| Crystal | System | Method | Remark | In 3d core-electron binding energy shift ΔCEBE referenced to defect-free bulk (initial-state model, mean of 6 atoms at a distance of 3.4 Å from the defect centre) [eV] | In 3d core-electron binding energy shift ΔCEBE referenced to defect-free bulk (initial-state model, mean of 3 atoms at a distance of 3.9 Å from the defect centre) [eV] |
|---|---|---|---|---|---|
| bixbyite indium sesquioxide | Sb dopant on an In site (SbIn), charge q = +2, host site In (CN 6, d(In–O) = 2.18 Å) | r²SCAN | such values missed their lab check, which had only other elements | 0.86 | 0.68 |